Calculated properties

r2SCAN run on La2Rh2Zn in C2/c, monoclinic finished: electronic DOS in a window of about ±0.2 eV centered on the Fermi energy = 0.537 states/eV per atom
HSE06 run on ThRuSi3 in I4mm, (100) surface, 8.4 Å film finished: electronic DOS in a window of about ±0.2 eV centered on the Fermi energy = 0.404 states/eV per atom
GAM run on WP2 in Cmc21, orthorhombic, (100) surface, 6.3 Å thick film finished: electronic DOS in a window of about ±0.2 eV centered on the Fermi energy = 0.643 states/eV per atom
rev-vdW-DF2 run on Ti3Nb2Al2 in R-3m, rhombohedral finished: electronic DOS in a window of about ±0.2 eV centered on the Fermi energy = 1.206 states/eV per atom
PBEsol run on Ti3Mo5 in C2/m, monoclinic, (010) surface, 6.7 Å thick film finished: electronic DOS in a window of about ±0.2 eV centered on the Fermi energy = 1.226 states/eV per atom
LDA run on MgRh3In2 in P-3m1, trigonal, (10-10) surface, 15.5 Å thick film finished: electronic DOS in a window of about ±0.2 eV centered on the Fermi energy = 0.406 states/eV per atom
MS-B86bl run on CoSe2, (001) surface slab, about 10 Å thick, with sulfur in place of the outermost selenium finished: electronic DOS in a window of about ±0.2 eV centered on the Fermi energy = 0.444 states/eV per atom, spin polarization near E_F = 12.10 %, maximum local spin moment = 0.613 μB
HSEsol run on Pd2CuIn4 in R-3m, rhombohedral finished: electronic DOS in a window of about ±0.2 eV centered on the Fermi energy = 0.359 states/eV per atom
r2SCAN+D3(BJ) run on Mg2YPd4Al in R-3m, (11-20) surface, 6.8 Å film finished: electronic DOS in a window of about ±0.2 eV centered on the Fermi energy = 0.453 states/eV per atom
r2SCAN+D3(BJ) run on NbPd2 in I4/mmm, tetragonal finished: electronic DOS in a window of about ±0.2 eV centered on the Fermi energy = 0.617 states/eV per atom, average band velocity magnitude at E_F = 3.677 10⁵ m/s
AM05 run on LaFe2PN in Cmcm, orthorhombic, (100) surface, 3.7 Å thick film finished: electronic DOS in a window of about ±0.2 eV centered on the Fermi energy = 0.847 states/eV per atom
r2SCAN run on Np2Ni2In in P4/mbm, tetragonal, (100) surface, 7.0 Å thick film (remark: not the ground state) finished: electronic DOS in a window of about ±0.2 eV centered on the Fermi energy = 0.861 states/eV per atom, spin polarization near E_F = 30.85 %, maximum local spin moment = 3.989 μB
PBEsol run on TiV2C2 in Immm, orthorhombic, (010) surface, 6.0 Å thick film finished: electronic DOS in a window of about ±0.2 eV centered on the Fermi energy = 0.718 states/eV per atom
optB88-vdW run on Ti2Co3Si in P63/mmc, (10-10) surface, 12.4 Å film finished: electronic DOS in a window of about ±0.2 eV centered on the Fermi energy = 1.052 states/eV per atom
HISS run on Co5Cu in P-6m2, hexagonal, (11-20) surface, 3.7 Å thick film (remark: doubtful: the run may have ended in a false, metastable or unconverged electronic or spin state) finished: electronic DOS in a window of about ±0.2 eV centered on the Fermi energy = 0.174 states/eV per atom, spin polarization near E_F = 18.99 %, maximum local spin moment = 2.371 μB
LDA run on RuB, (11-20) surface slab, thickness t ≈ 7 Å finished: electronic DOS in a window of about ±0.2 eV centered on the Fermi energy = 0.580 states/eV per atom
HSE06 run on Fe2Co2Al7 in C2/m, monoclinic, (010) surface, 7.4 Å thick film finished: electronic DOS in a window of about ±0.2 eV centered on the Fermi energy = 0.168 states/eV per atom, spin polarization near E_F = 70.43 %, maximum local spin moment = 2.490 μB
optB88-vdW run on Y3PdZn2 in P4/mmm, tetragonal, (110) surface, 9.9 Å thick film finished: electronic DOS in a window of about ±0.2 eV centered on the Fermi energy = 0.849 states/eV per atom
r2SCAN run on BaLaAu4 in P6/mmm, hexagonal, (11-20) surface, 7.1 Å thick film (remark: doubtful) finished: electronic DOS in a window of about ±0.2 eV centered on the Fermi energy = 0.481 states/eV per atom
HSE06 run on Ag2Te3 in Immm finished: electronic DOS in a window of about ±0.2 eV centered on the Fermi energy = 0.206 states/eV per atom
r2SCAN+SOC run on Pt2Te in P63/mmc finished: electronic DOS in a window of about ±0.2 eV centered on the Fermi energy = 0.478 states/eV per atom
PBEsol run on TaPt in P4/nmm, tetragonal, (110) surface, 14.2 Å thick film (remark: doubtful) finished: electronic DOS in a window of about ±0.2 eV centered on the Fermi energy = 0.643 states/eV per atom
PBEsol run on ZnIr2Sn2 in P-3m1, trigonal finished: electronic DOS in a window of about ±0.2 eV centered on the Fermi energy = 0.419 states/eV per atom, G_H = 55.86 GPa, Young's modulus E in the Hill approximation = 150.0 GPa, elastic stiffness coefficient c11 = 217.7 GPa, elastic stiffness coefficient c12 = 129.1 GPa, elastic stiffness coefficient c13 = 116.4 GPa
r2SCAN+SOC run on TaNb10 in C2/m, monoclinic, (100) surface, 16.2 Å thick film finished: electronic DOS in a window of about ±0.2 eV centered on the Fermi energy = 1.304 states/eV per atom
WC run on NiSbAs in Pmn21, (010) surface, 9.8 Å film finished: electronic DOS in a window of about ±0.2 eV centered on the Fermi energy = 0.326 states/eV per atom
TASK run on PdAuCu3 in C2/c, monoclinic, (001) surface, 8.7 Å thick film finished: electronic DOS in a window of about ±0.2 eV centered on the Fermi energy = 0.265 states/eV per atom
r2SCAN run on BaGeAs in P-6m2, (11-20) surface, 18.3 Å film finished: electronic DOS in a window of about ±0.2 eV centered on the Fermi energy = 0.248 states/eV per atom
HSE06 run on Nb2IrSi2 in P4/mbm, tetragonal, (100) surface, 9.2 Å thick film finished: electronic DOS in a window of about ±0.2 eV centered on the Fermi energy = 0.400 states/eV per atom
BEEF-vdW run on Ir2CoGe4 in C2/m, monoclinic finished: electronic DOS in a window of about ±0.2 eV centered on the Fermi energy = 0.448 states/eV per atom
HSE06 run on Al2C in P-3m1, trigonal finished: electronic DOS in a window of about ±0.2 eV centered on the Fermi energy = 0.113 states/eV per atom
r2SCAN+D3(BJ)-ATM run on Y2ZnSn in P21/m, monoclinic, (010) surface, 6.3 Å thick film finished: electronic DOS in a window of about ±0.2 eV centered on the Fermi energy = 0.842 states/eV per atom
PBEsol run on V2Ir3Al in P4/mmm, (110) surface, 5.9 Å film finished: electronic DOS in a window of about ±0.2 eV centered on the Fermi energy = 0.959 states/eV per atom